Simulation summary

Crystal & Symmetry & Functional & ρ [g/cm³] & Energy relative to competing phases [meV per atom] & E$_{coh}$ [eV atom⁻¹] & Electronic density of states at the Fermi level N(E$_F$) [per eV per atom] \\
\hline
ZrGe3 & I4/mmm & r2SCAN & 6.62 & 265 & 4.54 & 0.40 \\
Ir1 Sn1 Zr2 & #11 & r2SCAN & 9.44 & 101 & 6.15 & 0.64 \\